Computed values

crystal  case  method  remark  result
amorphous In-Ga mixed oxide with a molar In-to-Ga ratio of 1:5  Ga atom (bonded to 5 O; 3.82 Å from the defect) at interstitial H (charge -1; as H on metal; nearest metals Ga at 1.5 Å, Ga at 2.3 Å, Ga at 2.9 Å, Ga at 3.3 Å and In at 3.4 Å)  r2SCAN  such values missed their lab check; a learned potential made the glass; usually not the lowest form at this charge  quadrupole coupling C_Q of ⁷¹Ga -15.9 MHz; field-gradient asymmetry η 0.26
low-cristobalite SiO₂(101) (single-silanol coverage: 4.9 nm⁻²)  band of the Hf-Cl stretch of Cl bonded to Hf (mixed with the torsion of OH bonded to Si; one mode per cell) at the reacting site after the step O-HfCl3* + O → O-HfOCl2* + Cl (earlier: HfCl4 binds at O-H and loses Cl as HCl), cell covering 1.6 square nanometres  rev-vdW-DF2  such values missed their lab check in r2SCAN+rVV10; the product may have lower forms; less sure, as it couples to atoms that were held  harmonic wavenumber 332 cm-1